First-principles data

InGaZnO₄ in a low-density amorphous state at 5.24 g/cm³, O atom (bonded to 1 In, 1 Ga and 1 Zn; 3.68 Å from the defect) at an O vacancy holding two H (charge +2; as one H on metal and a hydroxyl; the missing O was bonded to 2 Ga and 1 Zn; nearest metals Ga at 1.9 Å, Ga at 1.9 Å, Zn at 2.6 Å, In at 3.6 Å and Ga at 3.8 Å) | LAK on r2SCAN geometries (remark: such values missed their lab check; a learned potential made the glass) | ¹⁷O C_Q: 6.05 MHz